Computed values

Er2V2O7 (space group Fd-3m) by r2SCAN+U shifted to the HSE06 gap (remark: 4f levels left out) -> long-wavelength refractive index 2.29, ion-clamped dielectric constant 5.23, index of refraction at 589 nm 2.42, photon energy at which the direct absorption coefficient reaches 1 μm⁻¹ 2.72 eV, calculated absorption onset relative to the band gap 0.66 eV, photon energy at which the direct absorption coefficient reaches 10 μm⁻¹ 2.81 eV